Computed values

bare TiN(100) slab, bis(ethylcyclopentadienyl)ruthenium adsorbed on a full inhibitor layer of pyrrole (bound by pyrrole → C4H4N* + ½ H2; 3.9 per nm²), less one molecule per cell,, 1.78 nm² periodic slab model by r2SCAN+rVV10 (remark: the adsorbed precursor has a lower state, perhaps behind a barrier; the inhibitors move aside, over an unknown barrier) => shortest distance from the molecule's H to the surface's Ti 2.58 Å, height of the precursor's Ru above the undisturbed layer's top heavy atom 0.7 Å, net Bader charge of the adsorbed molecule 0.00 e
amorphous TiO2 with 4.1 OH per nm², H2 adsorbed on a full inhibitor layer of (dimethylamino)trimethylsilane (bound by SiMe3(NMe2) + H* → SiC3H9* + C2H7N; 3.4 per nm²), 1.46 nm² cell by r2SCAN+rVV10 (remark: one patch of a glass that a learned potential made) => shortest distance from the molecule's H to the surface's Ti 3.30 Å, net Bader charge of the adsorbed molecule 0.00 e